Simulation summary

| Formula | Symmetry | Functional | Result |
|---|---|---|---|
| La2Ni5B4 | C2/m | DFT-r2SCAN | average volume of lanthanum atoms by Bader partitioning 19.7 Å^3; average volume of nickel atoms by Bader partitioning 12.9 Å^3; average volume of boron atoms by Bader partitioning 8.8 Å^3 |
| ordered CaZr₀.₅Ti₀.₅O₃ | P2₁/c | DFT-r2SCAN | average volume of calcium atoms by Bader partitioning 11.6 Å^3; average volume of zirconium atoms by Bader partitioning 9.8 Å^3; average volume of titanium atoms by Bader partitioning 6.8 Å^3; average volume of oxygen atoms by Bader partitioning 13.4 Å^3 |
| Zn₅Hf | P6̄2m | DFT-r2SCAN | average volume of hafnium atoms by Bader partitioning 17.0 Å^3; average volume of zinc atoms by Bader partitioning 14.8 Å^3 |
| Zn₂Mg₃Ca₃ | P6̄2m | DFT-r2SCAN | average volume of calcium atoms by Bader partitioning 16.4 Å^3; average volume of magnesium atoms by Bader partitioning 27.0 Å^3; average volume of zinc atoms by Bader partitioning 42.5 Å^3 |